{"formula": "In₂Ga₄PSb₅", "sg": "Pm", "case": "Hg_In center (next to 4 Sb), 1 in 4", "xc": "SevenNet-0 (machine-learned potential)", "energy of substitution [eV]": 0.31}
{"formula": "3R-MoS₂", "case": "two-dimensional (2D) nanosheet, 3 layers", "xc": "r²SCAN+rVV10", "calculated lowest direct bandgap [eV]": 1.729}